Simulation summary

| Compound | Symmetry | Theory | Volume [Å³/atom] |
|---|---|---|---|
| ordered MgS<sub>0.5</sub>Se<sub>0.5</sub> | P3m1 | GGA-PBEsol | 24.3 |